DFT results

Sn5Si3 [P3m1] / PET-OMAD-S (machine-learned potential) / elastic stiffness c44: 8.67 GPa
FeSc2CaO6 [R-3, #148] / MACE-MPA-0 (machine-learned potential) / elastic stiffness c44: 26.80 GPa
Al2GaTlSb4 [P-4m2, #115] / GGA-PBE / elastic stiffness c44: 30.11 GPa
In2Ti4CN [P-3m1, #164] / MACE-MPA-0 (machine-learned potential) / elastic stiffness c44: 71.41 GPa
TiSn2S5Se [P3m1] / MACE-MPA-0+D3(BJ) (machine-learned potential) / elastic stiffness c44: 10.55 GPa
TaTiCN [P4/mmm, #123] / MACE-MPA-0 (machine-learned potential) / elastic stiffness c44: 140.1 GPa / Hill-averaged Poisson ratio: 0.259 / speed of sound (longitudinal, polycrystalline): 7.300 km s⁻¹ / vt (polycrystal): 4.164 km s⁻¹ / Debye temperature derived from elastic moduli: 632.5 K
TiCeO2S [P4/mmm, #123] / MACE-MPA-0 (machine-learned potential) / elastic stiffness c44: 18.14 GPa / Hill-averaged Poisson ratio: 0.360
La2CoSiO6 [P4/mmm] / PET-OMat-S (machine-learned potential) / elastic stiffness c44: 67.25 GPa
Ge3C [P3m1, #156] / PET-OMAD-S (machine-learned potential) / elastic stiffness c44: 11.31 GPa
BaLi2RbSe4 [I4mm, #107] / PET-OMat-S (machine-learned potential) / elastic stiffness c44: 11.96 GPa
R8 elemental silicon [R-3, #148] / r²SCAN / elastic stiffness c44: 70.35 GPa / Hill-averaged Poisson ratio: 0.179 / empirical Vickers hardness estimate: 10.70 GPa / speed of sound (longitudinal, polycrystalline): 8.410 km s⁻¹ / vt (polycrystal): 5.257 km s⁻¹ / Debye temperature derived from elastic moduli: 655.6 K; vs measured: Si (Fd-3m): Poisson's ratio 0.27 (single crystal, in (100) plane), microindentation hardness 11.27 GPa, longitudinal speed of sound 9 km/s (anisotropic), transverse speed of sound 5.34 km/s, Debye temperature 647 K
Hf3Si3N8 [P-6, #174] / PET-OMat-S (machine-learned potential) / elastic stiffness c44: 37.20 GPa / Hill-averaged Poisson ratio: 0.370 / speed of sound (longitudinal, polycrystalline): 5.764 km s⁻¹ / vt (polycrystal): 2.618 km s⁻¹ / Debye temperature derived from elastic moduli: 367.5 K
ZnCd2STe2 [P3m1, #156] / Stillinger-Weber (force field) / elastic stiffness c44: 22.44 GPa / Hill-averaged Poisson ratio: 0.315 / speed of sound (longitudinal, polycrystalline): 3.793 km s⁻¹ / vt (polycrystal): 1.974 km s⁻¹ / Debye temperature derived from elastic moduli: 215.4 K
Sr2LaRuO6 [R-3] / MACE-MPA-0 (machine-learned potential) / elastic stiffness c44: 30.24 GPa / Hill-averaged Poisson ratio: 0.361 / speed of sound (longitudinal, polycrystalline): 5.373 km s⁻¹ / vt (polycrystal): 2.505 km s⁻¹ / Debye temperature derived from elastic moduli: 339.7 K
GaInAsSb [P3m1, #156] / PET-OMAD-S (machine-learned potential) / elastic stiffness c44: 17.82 GPa / Hill-averaged Poisson ratio: 0.307 / empirical Vickers hardness estimate: 3.219 GPa / speed of sound (longitudinal, polycrystalline): 3.709 km s⁻¹ / vt (polycrystal): 1.957 km s⁻¹ / Debye temperature derived from elastic moduli: 213.4 K
Ag2ZnSiSe4 [I-4] / PET-OMat-S (machine-learned potential) / elastic stiffness c44: 22.76 GPa / Hill-averaged Poisson ratio: 0.347 / speed of sound (longitudinal, polycrystalline): 3.780 km s⁻¹ / vt (polycrystal): 1.830 km s⁻¹ / Debye temperature derived from elastic moduli: 209.7 K
CuRh2Mo2 [I4mm, #107] / SevenNet-0 (machine-learned potential) / elastic stiffness c44: 70.94 GPa
Zr2CaBaO6 [P4/mmm, #123], on the lattice of BaSrZr2O6 / SevenNet-l3i5 (machine-learned potential) / elastic stiffness c44: 47.06 GPa / Hill-averaged Poisson ratio: 0.290 / speed of sound (longitudinal, polycrystalline): 6.914 km s⁻¹ / vt (polycrystal): 3.763 km s⁻¹ / Debye temperature derived from elastic moduli: 505.7 K
AlInAsSb [R3m, #160] / LDA / elastic stiffness c44: 25.70 GPa / Hill-averaged Poisson ratio: 0.279 / empirical Vickers hardness estimate: 4.509 GPa / speed of sound (longitudinal, polycrystalline): 4.398 km s⁻¹ / vt (polycrystal): 2.435 km s⁻¹ / Debye temperature derived from elastic moduli: 266.3 K
NiCu5O8 [R-3m, #166] / MACE-MPA-0 (machine-learned potential) / elastic stiffness c44: 32.73 GPa / Hill-averaged Poisson ratio: 0.388 / speed of sound (longitudinal, polycrystalline): 5.943 km s⁻¹ / vt (polycrystal): 2.539 km s⁻¹ / Debye temperature derived from elastic moduli: 393.4 K
ZnMgAsI [P3m1, #156] / PET-MAD-S 1.6+D3(BJ) (machine-learned potential) / elastic stiffness c44: 4.47 GPa / Hill-averaged Poisson ratio: 0.314
TaLi2AsO6 [R3, #146] / CHGNet 0.3.0+D3(BJ) (machine-learned potential) / elastic stiffness c44: 18.96 GPa / Hill-averaged Poisson ratio: 0.316 / speed of sound (longitudinal, polycrystalline): 4.726 km s⁻¹ / vt (polycrystal): 2.454 km s⁻¹ / Debye temperature derived from elastic moduli: 376.0 K
Pd [Fm-3m] / GGA-PBE / elastic stiffness c44: 67.42 GPa / Hill-averaged Poisson ratio: 0.388 / speed of sound (longitudinal, polycrystalline): 4.438 km s⁻¹ / vt (polycrystal): 1.898 km s⁻¹ / Debye temperature derived from elastic moduli: 257.8 K; vs measured: C44 71.37 GPa (single crystal, 293 K, ultrasonic), Poisson's ratio 0.39 (296 K, annealed), longitudinal speed of sound 4.57 km/s (ultrasonic), transverse speed of sound 1900 m/s (fcc), Debye temperature 274 K (fcc)
simple cubic Ge [Pm-3m] / rVV10 / elastic stiffness c44: 14.35 GPa